Calculated properties

DFT (PBEsol) gives CsInTe [P3m1, No. 156] a hole effective mass mh* harmonically averaged over directions of 0.567 m_e, an arithmetic mean of the Voigt and Reuss shear moduli of 6.68 GPa, an E_VRH of 17.60 GPa, a C11 of 24.59 GPa, a C12 of 8.45 GPa and a C13 of 13.82 GPa. mBJ gives MgSn3O4 [I4mm, No. 107] a hole effective mass mh* harmonically averaged over directions of 2.246 m_e. DFT (PBEsol) predicts that Y2Pd2O5 [P42/m, No. 84] has a hole effective mass mh* harmonically averaged over directions of 2.921 m_e, an arithmetic mean of the Voigt and Reuss shear moduli of 51.15 GPa, an E_VRH of 138.6 GPa, a C11 of 230.2 GPa, a C12 of 110.8 GPa and a C13 of 108.5 GPa. DFT (PBEsol) gives ZnPb4Se2Te3 [I-4m2, No. 119] (remark: doubtful: the gap is so narrow that the bands may be inverted) a hole effective mass mh* harmonically averaged over directions of 0.524 m_e.